Simulation summary

Calculations on BaSrIn4O8 (P-31m) with r²SCAN (remark: doubtful) yield an orientationally averaged effective hole mass (harmonic average) of 3.202 m₀.